Calculated properties

formula  space group  case  functional  volume [Å³/atom]
tetragonal V5Ga4  I4/mmm, #139  +2.25% biaxial strain in the (001) plane  r2SCAN  14